Calculated properties

crystal; space group; system; theory; remark; result
rhombohedral BaIr2PdGa4; R-3m, rhombohedral; (11-20) facet, 4.3 Å thick film; r²SCAN; -; surface energy 1.05 J m-2
monoclinic TiWO3; C2/m, monoclinic; -; r2SCAN+D3(BJ); -; formation enthalpy -2.35 eV/atom
AgOF; C2/m; (010) surface, 7.2 Å film; HSE; -; IP 6.02 eV
monoclinic NaHgSe; C2/m, monoclinic; (0 1 0) facet, 5.4 Å thick film; LDA; -; calculated band gap E_g 1.90 eV
FeCo3Ga2; P-3m1; Mn substituting for Fe, 25% Mn; GGA-PBEsol; -; "electronic DOS in a window of about ±0.4 eV centered on the Fermi energy 0.551 states/eV per atom; spin polarization near E_F 10.41 %; total magnetic moment per cell 19.66 μB; largest local spin magnetic moment μ_spin 2.795 μB"
Pt3PdNi4; P4mm; (110) surface, 7.6 Å film; HSE; doubtful: it includes the strain energy of another functional's geometry; surface energy 1.62 J m-2
Pd2B; Pnnm; Cu substituting for Pd, 1 in 16; GGA-PBEsol; -; substitution energy E_sub 1.07 eV
tetragonal NaAg2PS4; I-42m, tetragonal; -; HSE; -; average volume per atom 22.7 A^3/atom
tetragonal CaMgIn; P4/nmm, tetragonal; (1 0 0) facet, 13.3 Å thick film; HISS; doubtful: it includes the strain energy of another functional's geometry; surface energy 0.76 J m-2
rhombohedral V3CoGaSe8; R3m, rhombohedral; -; PBEsol+DMFT; -; "largest screened d-shell local moment in the paramagnetic phase 0.807 μB; maximum instantaneous local moment of a d shell 1.943 μB"
tetragonal ZrCoGe; P4/nmm, tetragonal; -; r²SCAN; -; formation enthalpy -0.67 eV/atom
tetragonal MnFeAl2; I-4m2, tetragonal; -; GGA-PBEsol; -; minimum optical phonon frequency ω_min at the Γ point (imaginary modes negative) 211.1 cm⁻¹